With r2SCAN, we obtain for an O atom (bonded to 1 Ga and 2 Zn; 3.63 Å from the defect) at an O vacancy (charge +2; the missing O was bonded to 2 In and 1 Zn; nearest metals In at 2.5 Å, Zn at 2.6 Å, In at 2.7 Å, Ga at 3.3 Å and Ga at 3.6 Å) in amorphous InGaZnO4 of low density (4.75 g/cm³) (remark: not checked against measurements; a learned potential made the glass; the structure isn't a minimum in HSE06; includes a lasting rearrangement of the glass; without the cell's charged background, about 0.2 eV higher per unit of positive charge; with the core hole its sign may differ) an initial-state O 1s binding energy relative to the average for oxygen in the defect-free film of 0.04 eV and an O 1s binding energy shift in the initial-state approximation, relative to the same atom without the defect of 0.16 eV.